{"formula": "AuTlSb", "sg": "Pna21", "case": "r2SCAN structure, axes c < a < b", "xc": "PBEsol", "remark": "without dispersion, so weakly bound layers or chains may lie too far apart", "ballistic conductance per area (across the (001) plane) [×10¹⁵ S/m²]": 0.110, "ballistic conductance per area (across the (100) plane) [×10¹⁵ S/m²]": 0.0973, "ballistic conductance per area (across the (010) plane) [×10¹⁵ S/m²]": 0.170, "ballistic conductance per area (across the (110) plane) [×10¹⁵ S/m²]": 0.118, "ballistic conductance per area (across the (101) plane) [×10¹⁵ S/m²]": 0.113, "ballistic conductance per area (across the (011) plane) [×10¹⁵ S/m²]": 0.128}
{"formula": "cubic AuH3Ti3", "sg": "Pm-3n, cubic", "case": "crystal structure from r2SCAN", "xc": "r2SCAN", "ballistic conductance per area (across the (001) plane) [×10¹⁵ S/m²]": 0.430, "ballistic conductance per area (across the (110) plane) [×10¹⁵ S/m²]": 0.431, "ballistic conductance per area (across the (111) plane) [×10¹⁵ S/m²]": 0.451}
{"formula": "tetragonal Be2Nb3", "sg": "P4/mbm, tetragonal", "xc": "r2SCAN", "remark": "not checked against measurements", "ballistic conductance per area (across the (001) plane) [×10¹⁵ S/m²]": 0.897, "ballistic conductance per area (across the (100) plane) [×10¹⁵ S/m²]": 0.746, "ballistic conductance per area (across the (110) plane) [×10¹⁵ S/m²]": 0.691, "ballistic conductance per area (across the (101) plane) [×10¹⁵ S/m²]": 0.882, "ballistic conductance per area (across the (111) plane) [×10¹⁵ S/m²]": 0.859, "ballistic conductance per area (mean over all planes) [×10¹⁵ S/m²]": 0.799}
{"formula": "hexagonal AuGeSc", "sg": "P63mc, hexagonal", "case": "crystal structure from r2SCAN", "xc": "PBEsol", "ballistic conductance per area (across the (0001) plane) [×10¹⁵ S/m²]": 0.0738, "ballistic conductance per area (across the (10-10) plane) [×10¹⁵ S/m²]": 0.0744, "ballistic conductance per area (across the (11-20) plane) [×10¹⁵ S/m²]": 0.0734, "ballistic conductance per area (across the (10-11) plane) [×10¹⁵ S/m²]": 0.0759}
{"formula": "orthorhombic As2Sc3", "sg": "Pnma, orthorhombic", "case": "r2SCAN-optimized geometry with lattice parameters b < a < c", "xc": "r2SCAN", "ballistic conductance per area (across the (111) plane) [×10¹⁵ S/m²]": 0.303}
{"formula": "hexagonal Nb3Se4", "sg": "P63/m, hexagonal", "case": "crystal structure from r2SCAN", "xc": "PBEsol", "ballistic conductance per area (across the (0001) plane) [×10¹⁵ S/m²]": 0.291, "ballistic conductance per area (across the (10-10) plane) [×10¹⁵ S/m²]": 0.0655, "ballistic conductance per area (across the (11-20) plane) [×10¹⁵ S/m²]": 0.0646, "ballistic conductance per area (across the (10-11) plane) [×10¹⁵ S/m²]": 0.271}
{"formula": "orthorhombic Ca7N2Tl3", "sg": "Cmmm, orthorhombic", "case": "after r2SCAN structural relaxation, unit cell with c < a < b", "xc": "r2SCAN", "ballistic conductance per area (across the (001) plane) [×10¹⁵ S/m²]": 0.401, "ballistic conductance per area (across the (100) plane) [×10¹⁵ S/m²]": 0.253, "ballistic conductance per area (across the (010) plane) [×10¹⁵ S/m²]": 0.131, "ballistic conductance per area (across the (110) plane) [×10¹⁵ S/m²]": 0.254, "ballistic conductance per area (across the (101) plane) [×10¹⁵ S/m²]": 0.399, "ballistic conductance per area (across the (011) plane) [×10¹⁵ S/m²]": 0.399}
{"formula": "cubic InIrLi2", "sg": "F-43m, cubic", "case": "crystal structure from r2SCAN", "xc": "HSE06", "ballistic conductance per area (across the (001) plane) [×10¹⁵ S/m²]": 0.678, "ballistic conductance per area (across the (110) plane) [×10¹⁵ S/m²]": 0.648, "ballistic conductance per area (across the (111) plane) [×10¹⁵ S/m²]": 0.647}
{"formula": "tetragonal Ag2BaGe2", "sg": "I4/mmm, tetragonal", "case": "crystal structure from r2SCAN", "xc": "r2SCAN", "ballistic conductance per area (across the (001) plane) [×10¹⁵ S/m²]": 0.579, "ballistic conductance per area (across the (100) plane) [×10¹⁵ S/m²]": 0.441, "ballistic conductance per area (across the (110) plane) [×10¹⁵ S/m²]": 0.432, "ballistic conductance per area (across the (101) plane) [×10¹⁵ S/m²]": 0.465, "ballistic conductance per area (across the (111) plane) [×10¹⁵ S/m²]": 0.449}
{"formula": "LaSn2", "sg": "Cmmm", "case": "r2SCAN structure, axes a < c < b", "xc": "r2SCAN", "ballistic conductance per area (across the (001) plane) [×10¹⁵ S/m²]": 0.387, "ballistic conductance per area (across the (100) plane) [×10¹⁵ S/m²]": 0.457, "ballistic conductance per area (across the (010) plane) [×10¹⁵ S/m²]": 0.294, "ballistic conductance per area (across the (110) plane) [×10¹⁵ S/m²]": 0.448, "ballistic conductance per area (across the (101) plane) [×10¹⁵ S/m²]": 0.414, "ballistic conductance per area (across the (011) plane) [×10¹⁵ S/m²]": 0.384}
{"formula": "hexagonal CdPb3Zr5", "sg": "P63/mcm, hexagonal", "case": "crystal structure from r2SCAN", "xc": "PBEsol", "ballistic conductance per area (across the (0001) plane) [×10¹⁵ S/m²]": 0.495, "ballistic conductance per area (across the (10-10) plane) [×10¹⁵ S/m²]": 0.205, "ballistic conductance per area (across the (11-20) plane) [×10¹⁵ S/m²]": 0.208, "ballistic conductance per area (across the (10-11) plane) [×10¹⁵ S/m²]": 0.424}
{"formula": "skutterudite LaRu4Sb12", "case": "crystal structure from r2SCAN", "xc": "HSE06", "ballistic conductance per area (across the (001) plane) [×10¹⁵ S/m²]": 0.178, "ballistic conductance per area (across the (110) plane) [×10¹⁵ S/m²]": 0.185, "ballistic conductance per area (across the (111) plane) [×10¹⁵ S/m²]": 0.189}
{"formula": "marcasite-type cobalt diarsenide", "case": "after r2SCAN structural relaxation, unit cell with c < a < b", "xc": "LAK", "ballistic conductance per area (across the (111) plane) [×10¹⁵ S/m²]": 0.412}
{"formula": "orthorhombic In2LaRh", "sg": "Cmcm, orthorhombic", "case": "crystal structure from r2SCAN, cell edges a, c, b in order of increasing length", "xc": "LAK", "ballistic conductance per area (across the (111) plane) [×10¹⁵ S/m²]": 0.362}
{"formula": "orthorhombic NbNi3", "sg": "Pmmn, orthorhombic", "case": "crystal structure from r2SCAN, cell edges a, c, b in order of increasing length", "xc": "PBEsol", "ballistic conductance per area (across the (111) plane) [×10¹⁵ S/m²]": 0.564}
{"formula": "fluorite-type niobium dihydride", "case": "crystal structure from r2SCAN", "xc": "r2SCAN", "ballistic conductance per area (across the (001) plane) [×10¹⁵ S/m²]": 0.946, "ballistic conductance per area (across the (110) plane) [×10¹⁵ S/m²]": 0.914, "ballistic conductance per area (across the (111) plane) [×10¹⁵ S/m²]": 0.902}